[SCAN] TaSn3SSe7 (space group P3m1), (0001) biaxial strain, ε = +1%: calculated bandgap = 0.00 eV
[PBEsol+DMFT] SrMnCdP (space group P4/nmm), with the lattice vectors of SrMnZnP: calculated bandgap = 0.00 eV
[HISS] ScTe (scandium monotelluride) (space group P63/mmc), (10-10) biaxial strain, ε = -0.75%: calculated bandgap = 0.00 eV
[vdW-DF3-opt1] Ba3BiO (space group Pm-3m), (111) biaxial strain, ε = +1%: calculated bandgap = 0.00 eV